Computed values

Within ωB97X-D3(BJ), gaseous MnI(CO)3⁻ (doublet, anion of: tricarbonyliodomanganese) is found to have a ∠(C–Mn–I)_max of 135 °.
gaseous MnI(CO)5⁺ (doublet, cation of: pentacarbonyliodomanganese) was studied in ωB97X-D3(BJ), where its ∠(C–Mn–I)_max equals 180 °.